ZnGe2O5 in P-1
functional: LDA
remark: doubtful: it includes the strain energy of another functional's geometry
E_form: -1.90 eV atom⁻¹

TaNbTe4 in P-6m2
functional: optB88-vdW
remark: doubtful: it includes the strain energy of another functional's geometry
E_form: -0.35 eV atom⁻¹

hexagonal Ni-Cu-Bi compound Ni3CuBi2 in P-6m2, no. 187
functional: MACE-MPA-0 (machine-learned potential)
E_form: 0.26 eV atom⁻¹

PbHgSSe in R3m
functional: PBEsol
E_form: -0.29 eV atom⁻¹

trigonal B5N8Sc3 in P3m1, no. 156
functional: r2SCAN+D3(BJ)
E_form: -0.51 eV atom⁻¹

cubic HfKLaO6Ti in F-43m, no. 216
functional: WC
remark: doubtful: it includes the strain energy of another functional's geometry
E_form: -3.37 eV atom⁻¹

rhombohedral AlB2N3 in R32, no. 155
functional: r2SCAN+rVV10
E_form: -0.93 eV atom⁻¹

orthorhombic SrCaZr2O6 (strontium calcium zirconium oxide) in Imm2, no. 44
functional: PBE
E_form: -3.29 eV atom⁻¹